non-crystalline InGaZnO4, Zn atom (bonded to 5 O; 3.26 Å from the defect) at an O vacancy holding one H (charge +1; as H on metal; the missing O was bonded to 1 In, 1 Ga and 2 Zn; nearest metals Ga at 2.0 Å, Zn at 2.2 Å, Zn at 2.4 Å, In at 3.0 Å and Ga at 3.1 Å); HSE06 on r2SCAN geometries (remark: such values missed their lab check; a learned potential made the glass); nuclear quadrupole coupling constant C_Q of ⁶⁷Zn 16.3 MHz